LDA predicts that a HgS(10-10) slab (space group P63mc) (7.2 Å thin film) (remark: doubtful: it includes the strain energy of another functional's geometry) has a specific surface energy of 0.6 J/m^2.